HSE06-D3(BJ) on r²SCAN+rVV10 geometries predicts that ZrSSe(Se-Zr-S)/ZrS2, halfway between AbC AcB and AbC BaC, ZrSSe on top and its atoms listed from the bottom (sites lettered from the bottom, anions in capitals, strained to a common lattice) (remark: not checked against measurements; sensitive to the layer spacing, which this method didn't relax) has an energy relative to AbC AcB stacking of 20.79 meV per unit cell. r²SCAN+rVV10 gives a bilayer of BiTeI (Te-Bi-I from the bottom) with its upper layer shifted 5/12 of the cell's long diagonal from AbC CbA stacking (sites lettered from the bottom, anions in capitals, AbC AcB is at 1/3) (remark: not checked against measurements) an energy relative to AbC AcB stacking of 10.65 meV per unit cell, an interlayer spacing between the facing atomic planes of 3.410 Å and an electrostatic potential step (vacuum above minus below) of -788.9 mV. r²SCAN+rVV10 predicts that the PtSSe/PtS2 heterobilayer (PtSSe on top, Se-Pt-S from the bottom) with the top layer slid 1/6 of the long cell diagonal from AbC CbA stacking (sites lettered from the bottom, anions in capitals, strained to a common lattice, AbC AcB is at 1/3) (remark: not checked against measurements) has an energy relative to AbC AcB stacking of 67.72 meV per unit cell, an interlayer spacing between the facing atomic planes of 3.487 Å and an electrostatic potential step (vacuum above minus below) of -618.5 mV. rev-vdW-DF2 gives a bilayer of ZrSSe (S-Zr-Se from the bottom) midway between AbC AcB and AbC BaC stacking (sites lettered from the bottom, anions in capitals) (remark: not checked against measurements; sensitive to the choice of valence shells) an energy relative to AbC AcB stacking of 10.45 meV per unit cell and an interlayer spacing between the facing atomic planes of 3.119 Å. r²SCAN+rVV10 gives the HfSSe/SnS2 heterobilayer (HfSSe on top, Se-Hf-S from the bottom) with the top layer slid 7/12 of the long cell diagonal from AbC CbA stacking (sites lettered from the bottom, anions in capitals, strained to a common lattice, AbC AcB is at 1/3) (remark: not checked against measurements) an energy relative to AbC AcB stacking of 2.02 meV per unit cell, an interlayer spacing between the facing atomic planes of 3.176 Å and an electrostatic potential step (vacuum above minus below) of 18.1 mV.